Computed values

crystal	space group	theory	remark	mixing energy relative to LaGaO₃ and LuGaO₃ in the R3̄c structure [meV atom⁻¹]
LaLuGa₂O₆ (lanthanum lutetium gallium oxide)	R32	MACE-MPA-0 (machine-learned potential)	doubtful: the cell and its end members may not have kept one structure	17.47